Calculated properties

1. gaseous SbH2, name: antimony dihydride: ωB97M-V//ωB97X-D3(BJ) Sb 5p share of the orbital emptied by vertical ionization 99 %, root-mean-square radius of the orbital emptied by vertical ionization 1.6 Å
2. gaseous SbH2Cl, name: chlorodihydridoantimony: ωB97M-V//ωB97X-D3(BJ) Sb 5p share of the orbital emptied by vertical ionization 45 %, Cl 3p share of the orbital emptied by vertical ionization 26 %, Sb 5s share of the orbital emptied by vertical ionization 15 %, H 1s share of the orbital emptied by vertical ionization 13 %, root-mean-square radius of the orbital emptied by vertical ionization 1.9 Å